DFT results

orthorhombic V₉TiRe₂ (Cmmm); HSE06; heat of formation: -0.20 eV per atom